{"compound": "VCa₁₁Sr₄O₁₆", "space_group": "I4/mmm, tetragonal", "system": "(112)-oriented surface", "method": "DFT (r2SCAN)", "surface energy [J/m2]": 1.32}
{"compound": "ε-Ti₂N", "system": "neutral vacant nitrogen site (VN)", "method": "r2SCAN with the RPA's correction", "energy of a vacancy of N with the RPA's correction [eV]": 4.15}
{"compound": "Ga₂InAg₃Se₆", "space_group": "I-4, tetragonal", "system": "fluorine interstitial (Fᵢ)", "method": "the study of a defect (r2SCAN+rVV10, against HSE06's band edges)", "defect's formation energy in mid-gap, under the growth that favours it [eV]": 0.90, "interstitial's formation energy in mid-gap, from its element [eV]": -2.43}
{"compound": "RhB12S11O54", "space_group": "P1", "method": "r2SCAN+rVV10", "remark": "the magnetic order is undecided", "magnetic moment [μB/atom]": 0.01}
{"compound": "Ir₂S₇", "space_group": "Pmmn, orthorhombic", "method": "r2SCAN+rVV10", "density [g/cm³]": 5.19, "energy above competing phases [meV/atom]": 22, "cohesive energy [eV/atom]": 4.43}
{"compound": "Ta₂Ba₃S₇", "space_group": "I4/mmm, tetragonal", "method": "DFT (r2SCAN)", "share of the equilibrium shape on {001} [%]": 39}
{"compound": "V15CoC8", "space_group": "Cm", "method": "DFT (r2SCAN)", "bulk modulus [GPa]": 228}
{"compound": "Rh₁₄Ca₅B₁₀", "space_group": "Fmmm, orthorhombic", "system": "(113)-oriented surface", "method": "DFT (r2SCAN)", "surface energy [J/m2]": 1.99}
{"compound": "BaTiO3", "space_group": "Amm2", "system": "wavelength: 589", "experiment": "refractive index 2.395 (orthorhombic, at 589 nm, least principal value), size of the birefringence 0.115 (orthorhombic, single crystal, 273 K, n_a - n_b, orthorhombic axes, a polar)", "method": "HSE06 with independent particles, at long wavelengths", "long-wave refractive index by independent particles on HSE06's bands": 2.14, "long-wave birefringence by independent particles on HSE06's bands": 0.067}
{"compound": "Ti3InO", "space_group": "Cmcm", "method": "DFT (r2SCAN)", "calculated band gap [eV]": 0.00}
{"compound": "InY₃O₆", "space_group": "Ia-3, cubic", "method": "DFT (r2SCAN)", "mean surface energy of the equilibrium shape [J/m²]": 1.009, "share of the equilibrium shape on its main form of face [%]": 100, "flatness of the equilibrium shape": 1, "elongation of the equilibrium shape": 1, "sphericity of the equilibrium shape": 0.85, "formation energy of a 5 nm particle [eV per atom]": -3.207}
{"compound": "SrCa3O4", "space_group": "Cmmm", "system": "(021) surface", "method": "the study of adsorption in HSE06 (starting from r2SCAN's structures)", "adsorption energy of F by HSE06 [eV]": 0.98}